Calculated properties

## Ca4Ir (space group Pm-3m)
vdW-DF2 results
DOS within ~0.4 eV of EF: 0.685 states/eV per atom

## ordered Ta7W0.5Mo0.5 (space group #123)
vdW-DF results
DOS within ~0.4 eV of EF: 1.211 states/eV per atom